Computed values

compound; symmetry; system; functional; remark; surface formation energy [J/m2]; experiment
Zn₂SeTe (112̄0) surface; P3m1; t_film = 6.1 Å; PET-OMAD-S (machine-learned potential); -; 0.29; -
AlSb; I-4m2; (100) surface, 10.9 Å film; rev-vdW-DF2; doubtful: it includes the strain energy of another functional's geometry; 0.56; -
Ba₂SnPbO₆ (1 0 0) surface; I4/m; t_film = 8.9 Å; rVV10; doubtful: it includes the strain energy of another functional's geometry; 1.18; -
Pb₂SeTe (112̄0) surface; R3̄m; t_film = 8.8 Å; PBE; doubtful: it includes the strain energy of another functional's geometry; 0.24; -
double perovskite Sr₂MgWO₆ (1 0 0) surface; I4/m; t_film = 11.0 Å; r²SCAN; -; 1.51; -
L12 PtNi3; Pm-3m; (111) surface, 4.2 Å film; PBE; -; 1.77; -
SnGeO₄ (0 0 1) surface; I4₁/a; t_film = 5.4 Å; MS2; doubtful: it includes the strain energy of another functional's geometry; 0.86; -
NiCu (0 0 1) surface; C2/m; t_film = 4.2 Å; LDA; -; 2.37; -
PdNiGe₂ (0 1 0) surface; Pmn2₁; t_film = 5.6 Å; optB86b-vdW; doubtful: it includes the strain energy of another functional's geometry; 1.57; -
WMoC (112̄0) surface; P3m1; t_film = 4.6 Å; PBEsol; -; 3.50; -
columbite TiO₂ (1 0 0) surface; -; t_film = 6.9 Å; PET-MAD-S 1.6+D3(BJ) (machine-learned potential); -; 1.71; TiO2 (rutile, P42/mnm): mean surface energy 2.2 J/m² (anhydrous surface)
NiO2; I4/m; (110) surface, 6.7 Å film; PET-MAD-S 1.6 (machine-learned potential); -; 0.88; -